First-principles data

1. the second intermediate in the aqueous cleavage of the Si-N bond of Si(CH3)2(NH2)-NHSiH3 (a cluster model of SiCN) by water (helped by H3PO4), 3 further explicit waters, etchant at 1 mol/L, associative path; at this point: adduct: ωB97M-V/SMD//B3LYP-D4 Si(central)–N(leaving) Wiberg index 0.39, intrinsic atomic orbital partial charge on the central silicon atom 1.60 e, intrinsic atomic orbital (IAO) charge of the departing nitrogen -0.94 e, WBI of the newly formed Si–O bond 0.74